DFT results

CaCu [Cmcm]
functional: SevenNet-l3i5 (machine-learned potential)
lowest ω_opt(Γ) (< 0 if imaginary): 100.9 1/cm

BP [P42/mnm]
functional: BLYP
lowest ω_opt(Γ) (< 0 if imaginary): 116.6 1/cm

Na3InI2Cl4 [P-1], +2% biaxial strain in the (001) plane
functional: PET-OMAD-S+D3(BJ) (machine-learned potential)
lowest ω_opt(Γ) (< 0 if imaginary): 33.21 1/cm

orthorhombic SrCaMgPAs [Cmc2_1, no. 36], at a pressure of 0.5 GPa
functional: DFT (PBEsol)
lowest ω_opt(Γ) (< 0 if imaginary): 80.68 1/cm

rhombohedral Sn2AsSe [R-3m, no. 166]
functional: DFT (PBEsol)
lowest ω_opt(Γ) (< 0 if imaginary): 57.39 1/cm

orthorhombic In3GaN2As2 [Amm2, no. 38]
functional: HSE06 hybrid DFT
lowest ω_opt(Γ) (< 0 if imaginary): 51.06 1/cm

chalcopyrite AgGaS2 [I-42d], -1.5% biaxial strain in the (001) plane
functional: r2SCAN meta-GGA
lowest ω_opt(Γ) (< 0 if imaginary): 33.98 1/cm
mean electronic dielectric constant ε∞: 6.288
zero-frequency electronic refractive index (directional average): 2.508
measured: unstrained AgGaS2 (chalcopyrite, I-42d): electronic permittivity 5.7, refractive index 2.4

T′-lanthanum copper oxide [I4/mmm, no. 139], +3% equibiaxial strain in (110), other strain components zero
functional: DFT (PBEsol)
lowest ω_opt(Γ) (< 0 if imaginary): 97.36 1/cm

CsBrF2 [R-3m]
functional: PET-MAD-S 1.6 (machine-learned potential)
lowest ω_opt(Γ) (< 0 if imaginary): 72.64 1/cm

Cd7S2Se3Te2 [R3m]
functional: Stillinger-Weber (force field)
lowest ω_opt(Γ) (< 0 if imaginary): 28.31 1/cm

orthorhombic Co3Ga2B2 [Cmmm, no. 65], lattice parameters set to Co3Al2B2 values
functional: r2SCAN meta-GGA
lowest ω_opt(Γ) (< 0 if imaginary): 86.49 1/cm

trigonal NaKPdC2 [P3m1, no. 156]
functional: DFT (PBEsol)
lowest ω_opt(Γ) (< 0 if imaginary): 62.71 1/cm

hexagonal Hf4ZnO2S [P-6m2, no. 187]
functional: DFT (PBEsol)
lowest ω_opt(Γ) (< 0 if imaginary): 50.72 1/cm

AlZr2Au3 [P4/mmm]
functional: DFT (PBEsol)
lowest ω_opt(Γ) (< 0 if imaginary): 55.50 1/cm
300 K lattice-scattering resistivity in the basal plane: 17.56 uOhm cm
c-axis ρe-ph at room temperature: 27.43 uOhm cm
electron-phonon coupling strength λ: 0.623
electron mean free path λ (300 K): 5.068 nm

tetragonal SrCu2O2 [I4_1/amd, no. 141], ε_[110] = -1.6%, uniaxial
functional: DFT (PBEsol)
lowest ω_opt(Γ) (< 0 if imaginary): 49.41 1/cm
mean electronic dielectric constant ε∞: 6.299
zero-frequency electronic refractive index (directional average): 2.510

K6Au4BrCl [I4/mmm]
functional: BEEF-vdW
lowest ω_opt(Γ) (< 0 if imaginary): 28.18 1/cm